Computed values

* rhombohedral V2Te3 (R-3): DFT-PBE net magnetization 0.8 Bohr magnetons per atom